At the MACE-MPA-0 (machine-learned potential) level, Cl7FGe2Sn (space group Cm, no. 8) (remark: doubtful: it includes the strain energy of another functional's geometry) shows an energy of mixing from Ge2SnF8 and Ge2SnCl8 in the C2/m structure of -7.204 meV/atom.